{"compound": "Co2CuAg", "space_group": "Pmm2, No. 25", "method": "SCAN", "remark": "doubtful: it includes the strain energy of another functional's geometry", "enthalpy of mixing ΔH_mix from the P-6m2 end members CoAg and CoCu [meV atom⁻¹]": 34.60}